Calculated properties

Crystal; Theory; Remark; Harmonic free energy of adsorption at 10 Pa (200 °C) [eV]; Harmonic free energy of adsorption at 10 Pa (300 °C) [eV]; Harmonic free energy of adsorption at 10 Pa (400 °C) [eV]
CH3NH2* on Al/Rh-terminated RhAl(110); r²SCAN+rVV10//rev-vdW-DF2; the same calculation in rev-vdW-DF2 missed its lab check on binding energies; 0.09; 0.33; 0.57
Al(CH3)Cl2 adsorbate on γ-phase TiAl(110) with Al termination; RPBE//rev-vdW-DF2; the same calculation in rev-vdW-DF2 missed its lab check on binding energies; 0.35; 0.62; 0.88